| compound | space group | system | functional | remark | result | observed |
|---|---|---|---|---|---|---|
| ordered Ba0.5Ca0.5As | P-6m2 | - | SCAN0 | - | computed widest gap near the Fermi level 1.389 eV; computed gap between filled and empty levels 1.389 eV | - |
| Cd2RuC6N6 | P-31m | Se_N, 1/18 substitution | evGW@r²SCAN | doubtful | computed widest gap near the Fermi level 2.467 eV | - |
| ordered In0.8Ga0.2P | I-4 | Al_In, with 6.25% aluminum | r²SCAN+D3(BJ)-ATM | - | computed widest gap near the Fermi level 1.358 eV; computed gap between filled and empty levels 1.358 eV | undoped In0.8Ga0.2P (alloy, F-43m): band gap 1.54 eV (single crystal, 300 K, direct, absorption) |
| InZnGeN3 | P2_1 | Zn_Ge⁰, 36-atom supercell | RS-DDH | doubtful: the moment doesn't fit the electron count, so bands are partly filled on this k-mesh | computed widest gap near the Fermi level 0.936 eV; computed gap between filled and empty levels 0.000 eV; net spin moment of the cell 1.5 μB; largest spin moment on one atom 0.462 μB | - |
| β-Al2TiO5 | Cmcm | Ru substituting for Ti, 16.7% Ru | DFT-HSE06 | - | computed widest gap near the Fermi level 2.252 eV; computed gap between filled and empty levels 2.252 eV; net spin moment of the cell 2 μB | - |
| CuPtBiS3 | P212121 | - | DFT-HSE06 | - | computed widest gap near the Fermi level 1.431 eV; computed gap between filled and empty levels 1.431 eV | - |
| InMnAgTe3 | P1 | Ag_Mn⁰, 36-atom supercell | DFT (LDA) | doubtful: the moment doesn't fit the electron count, so bands are partly filled on this k-mesh | computed widest gap near the Fermi level 0.270 eV; computed gap between filled and empty levels 0.000 eV | - |
| Mg3S2Se | Immm | - | RS-DDH | - | computed widest gap near the Fermi level 3.575 eV; computed gap between filled and empty levels 3.575 eV | - |
| AlLuO3 | Imma | - | WC | - | computed widest gap near the Fermi level 4.480 eV; computed gap between filled and empty levels 4.480 eV | - |
| ordered Mg0.625Zn0.375O | R-3m | Cu_Mg (site 2 of 3), with 20% copper | DFT-HSE06 | - | computed widest gap near the Fermi level 3.489 eV; computed gap between filled and empty levels 3.489 eV; net spin moment of the cell 1 μB; largest spin moment on one atom 0.741 μB | - |
| chalcopyrite CdSiP2 | - | Pt_Cd, 1/10 substitution | DFT-HSE06 | - | computed widest gap near the Fermi level 1.150 eV; computed gap between filled and empty levels 1.150 eV | undoped CdSiP2 (chalcopyrite, I-42d): band gap 2.3 eV |
| ordered CsSrAs0.5Sb0.5 | P4mm | - | optB88-vdW | - | computed widest gap near the Fermi level 1.048 eV; computed gap between filled and empty levels 1.048 eV | - |